Al2AsSb (R3m, rhombohedral) by DFT-PBEsol -> theoretical smallest direct gap 0.586 eV